First-principles data

r²SCAN predicts that In2Al2SeS3 in Cm, No. 8 (Cm order with 60% unlike pairs) has a unit cell dimension a of 10.79 Å, a b of 5.842 Å, a c of 6.660 Å, a ρ_calc of 3.631 g/cm³ and a nearest-neighbor distance averaged over all atoms of 2.382 Å. PBEsol gives CuAu-ordered Ga2PAs in P-4m2, No. 115 a unit cell dimension a of 3.923 Å, a c of 5.545 Å, a ρ_calc of 4.775 g/cm³, a nearest-neighbor distance averaged over all atoms of 2.388 Å, a minimum first-shell distance around As of 2.431 Å and a largest As–ligand distance in the first coordination shell of 2.431 Å. r²SCAN gives TiWAlC in P-6m2 (+1% uniaxial strain along [1-100]) a unit cell dimension a of 3.031 Å, a c of 13.60 Å, a ρ_calc of 8.361 g/cm³, a nearest-neighbor distance averaged over all atoms of 2.280 Å, a minimum first-shell distance around W of 2.126 Å and a largest W–ligand distance in the first coordination shell of 2.133 Å. HSE06 gives CdZn2SeTe2 in P3m1, No. 156 (-0.75% uniaxial strain along [11-20]) a unit cell dimension a of 4.333 Å, a c of 10.73 Å, a ρ_calc of 5.525 g/cm³, a nearest-neighbor distance averaged over all atoms of 2.626 Å, a minimum first-shell distance around Se of 2.585 Å and a largest Se–ligand distance in the first coordination shell of 2.648 Å. r²SCAN gives Y2RePt3Si4 in P-4m2, No. 115 a unit cell dimension a of 4.169 Å, a c of 9.836 Å, a ρ_calc of 10.31 g/cm³, a nearest-neighbor distance averaged over all atoms of 2.576 Å, a minimum first-shell distance around Re of 2.436 Å and a largest Re–ligand distance in the first coordination shell of 2.436 Å. r²SCAN predicts that LaMn2SiN in Cmcm, No. 63 has a unit cell dimension a of 3.873 Å, a b of 11.40 Å, a c of 7.270 Å, a ρ_calc of 6.019 g/cm³ and a nearest-neighbor distance averaged over all atoms of 2.196 Å. In experiments on CdTe (P63mc), a = 4.57, c = 7.47 Å (hexagonal) and the density is 5.9 g/cm³ (wurtzite, 300 K). r²SCAN predicts that wurtzite CdTe in P63mc has a unit cell dimension a of 4.632 Å, a c of 7.597 Å, a ρ_calc of 5.647 g/cm³, a nearest-neighbor distance averaged over all atoms of 2.840 Å, a minimum first-shell distance around Cd of 2.840 Å and a largest Cd–ligand distance in the first coordination shell of 2.844 Å. HSE06 gives In6TaVO8 in Pmm2 (-1.6% biaxial strain in the (001) plane) a unit cell dimension a of 5.830 Å, a b of 7.753 Å, a c of 6.967 Å, a ρ_calc of 5.530 g/cm³, a nearest-neighbor distance averaged over all atoms of 2.005 Å and a minimum first-shell distance around Ta of 1.841 Å. HSE06 predicts that Rb2Al2Se3S in P1 (at 3 GPa) has a unit cell dimension a of 5.831 Å, a b of 6.764 Å, a c of 6.794 Å, a ρ_calc of 3.730 g/cm³, a nearest-neighbor distance averaged over all atoms of 2.578 Å and a minimum first-shell distance around Al of 2.233 Å. Experimentally, SnSe2 (trigonal, P-3m1) has a density of 6.01 g/cm³. r²SCAN+D3(BJ) gives SnSe2 in R-3m a unit cell dimension a of 3.825 Å, a c of 18.99 Å, a ρ_calc of 5.730 g/cm³ and a nearest-neighbor distance averaged over all atoms of 2.711 Å. Experimentally, Cu2SiTe3 (cubic) at ambient pressure has a density of 5.47 g/cm³ (possibly tetragonal). r²SCAN gives Cu2SiTe3 in Imm2, No. 44 (at 2 GPa) a unit cell dimension a of 4.186 Å, a b of 12.38 Å, a c of 5.841 Å, a ρ_calc of 5.905 g/cm³, a nearest-neighbor distance averaged over all atoms of 2.514 Å and a Si-site bond length averaged over the 4 nearest neighbours of 2.561 Å. r²SCAN predicts that Zr2NiAs2 in P63/mmc, No. 194 has a unit cell dimension a of 3.907 Å, a c of 13.25 Å, a ρ_calc of 7.414 g/cm³ and a nearest-neighbor distance averaged over all atoms of 2.523 Å. r²SCAN gives Ni5Ag3 in Fmmm, No. 69 (-1.2% uniaxial strain along [100]) a unit cell dimension a of 5.265 Å, a b of 7.399 Å, a c of 10.71 Å, a ρ_calc of 9.824 g/cm³, a nearest-neighbor distance averaged over all atoms of 2.535 Å and a minimum first-shell distance around Ni of 2.474 Å. r²SCAN predicts that MgZn4Se2Te3 in R3m has a unit cell dimension a of 4.236 Å, a c of 52.30 Å, a ρ_calc of 5.068 g/cm³, a nearest-neighbor distance averaged over all atoms of 2.558 Å, a minimum first-shell distance around Se of 2.453 Å and a largest Se–ligand distance in the first coordination shell of 2.547 Å. r²SCAN gives VNb2WSi4 in Pmmm, No. 47 (at 12 GPa) a unit cell dimension a of 3.333 Å, a b of 4.400 Å, a c of 7.517 Å, a ρ_calc of 8.027 g/cm³, a nearest-neighbor distance averaged over all atoms of 2.485 Å and a W-site bond length averaged over the 12 nearest neighbours of 2.689 Å. r²SCAN+rVV10 predicts that TiMo2Se2Te4 in P3m1, No. 156 has a unit cell dimension a of 3.523 Å, a c of 21.12 Å, a ρ_calc of 6.643 g/cm³ and a nearest-neighbor distance averaged over all atoms of 2.671 Å. HSE06 gives Ca4Zr3O10 in I4/mmm, No. 139 (at 4 GPa) a unit cell dimension a of 4.070 Å, a c of 28.09 Å, a ρ_calc of 4.239 g/cm³, a nearest-neighbor distance averaged over all atoms of 2.143 Å, a minimum first-shell distance around O of 2.028 Å and a largest O–ligand distance in the first coordination shell of 2.159 Å. r²SCAN predicts that Ta2Pt2S6TeSe in Cm, No. 8 has a unit cell dimension a of 12.02 Å, a b of 7.078 Å, a c of 8.344 Å, a ρ_calc of 7.445 g/cm³, a nearest-neighbor distance averaged over all atoms of 2.427 Å and a lattice angle β of the conventional cell of 133.7 deg. r²SCAN predicts that CaCu2Al in R-3m has a unit cell dimension a of 4.223 Å, a c of 14.98 Å, a ρ_calc of 4.182 g/cm³ and a nearest-neighbor distance averaged over all atoms of 2.562 Å. r²SCAN gives As4PbS8 in F-43m, No. 216 (at 4.5 GPa) a unit cell dimension a of 10.48 Å, a ρ_calc of 4.403 g/cm³, a nearest-neighbor distance averaged over all atoms of 2.441 Å and a Pb-site bond length averaged over the 4 nearest neighbours of 2.447 Å. r²SCAN predicts that PtCuAl in Imma, No. 74 has a unit cell dimension a of 4.707 Å, a b of 5.204 Å, a c of 6.562 Å, a ρ_calc of 11.80 g/cm³, a nearest-neighbor distance averaged over all atoms of 2.491 Å and a minimum first-shell distance around Pt of 2.718 Å. Experimentally, unstrained UFe2Si2 (ThCr2Si2 type, I4/mmm) has a = 3.951, c = 9.53 Å. PBEsol predicts that UFe2Si2 in I4/mmm, No. 139 (+1.5% biaxial strain in the (001) plane) has a unit cell dimension a of 3.962 Å, a c of 9.065 Å, a ρ_calc of 9.472 g/cm³, a nearest-neighbor distance averaged over all atoms of 2.407 Å, a minimum first-shell distance around U of 3.010 Å and a largest U–ligand distance in the first coordination shell of 3.347 Å. r²SCAN+D3(BJ) gives Pb2TeSe6 in P-31m, No. 162 (remark: doubtful) a unit cell dimension a of 7.165 Å and a c of 5.221 Å. r²SCAN gives In4AlPSb4 in R3m, No. 160 a unit cell dimension a of 4.492 Å, a c of 54.99 Å, a ρ_calc of 5.206 g/cm³ and a nearest-neighbor distance averaged over all atoms of 2.689 Å.